Computed values

[r2SCAN+rVV10] dicobalt hexacarbonyl tert-butylacetylene adsorbed on bare RuAl(110), non-dissociative adsorption, θ = 1.00 nm⁻² (remark: at best metastable, as a reacted form is lower in r2SCAN+rVV10): shortest bond from adsorbate Co to surface Ru = 2.63 Å, shortest bond from adsorbate Co to surface Al = 2.57 Å, shortest bond from adsorbate C to surface Ru = 1.97 Å, shortest bond from adsorbate C to surface Al = 2.22 Å, shortest bond from adsorbate O to surface Ru = 2.18 Å, largest change in Co-C bond length on adsorption = 0.286 Å